Calculated properties

According to rev-vdW-DF2, the reaction Rh(EtCp)(cod)(g) + 15 HCOOH(g) → Rh(s) + 30 CO(g) + 51/2 H2(g) (cod: 1,5-cyclooctadiene) (remark: this method missed its lab check, putting depositions too far uphill) has an electronic energy change of the reaction, ΔE of 38.03 eV, a ΔG_rxn (200 °C, each gas at 1 bar) of 5.03 eV, a ΔG_rxn (300 °C, each gas at 1 bar) of -0.47 eV and a ΔG_rxn (400 °C, each gas at 1 bar) of -6.00 eV.
At the transition-state theory on r2SCAN+rVV10 level, the reaction Si-H* + SiMe3(NMe2) → Si-SiMe3* + HNMe2 (SiMe3(NMe2) = (dimethylamino)trimethylsilane) on Si(100)-2×1 fully covered by H–Si–Si–OH dimers with the same orientation along the row (10 Pa gas pressure, 1.18 nm² cell) (remark: this method missed its lab check on sticking probabilities; with estimated vibrations) shows a log10 of the frequency factor for reaction of the adsorbed molecule in s⁻¹ at 250 °C of 11.4 and a log10(k/s⁻¹) from the adsorbed state at 250 °C of -3.8.
At the r2SCAN+rVV10 level, one NO molecule in organosilicate glass (SiCOH) with 25% of its bridges as Si-CH2-Si (Si32C16O48H32 model) (one cell's permeation bottleneck, inside a 8 Si/2 C/6 O ring, center 1.35 Å from the nearest original glass atom position, tightest contact 2.33 Å from O to H) (remark: not checked against measurements; the glass is a bond-switching model; the search can miss sites where the gas takes an electron or reacts) shows a permeation activation energy E_P (maximum along the most favorable pathway through the glass, measured from the free gas) of 0.31 eV and a permeation-barrier zero-point correction ΔE_ZPE of 0.04 eV.
According to LAK on r2SCAN geometries, a Ga atom (bonded to 4 O; 3.36 Å from the defect) at an O vacancy holding one H (charge +1; as H on metal; the missing O was bonded to 4 Ga; nearest metals Ga at 1.8 Å, Ga at 2.1 Å, Ga at 2.2 Å, Ga at 2.3 Å and Ga at 3.4 Å) in amorphous Ga2O3 (remark: such values missed their lab check; a learned potential made the glass) has a gallium-71 quadrupolar coupling C_Q of 23.6 MHz.